DFT results

Crystal	Space group	Case	Functional	Result
GeGa2Te4	I-4m2	-	PBEsol	mass density 6.498 g/cm^3; mean distance to the closest neighbouring atom 2.792 Å; lattice parameter a 5.728 Å; c-axis lattice parameter 11.26 Å; mean bond length between the Ga site and its 6 nearest neighbours 2.837 Å
YLaSiGeO7	No. 1	-	MACE-MPA-0 (machine-learned potential)	V/N 14.6 Å^3/atom
CuSbS2O8	Pm	-0.8% biaxial strain in the (001) plane	PBEsol	energy relative to the unstrained structure 0.758 meV per atom; average in-plane normal stress (+ tensile, − compressive) -0.732 GPa
Ni2Ag3Cu2Ga	Pmmm	-3% biaxial strain in the (001) plane	vdW-DF-cx	DOS(EF) 0.306 states/eV per atom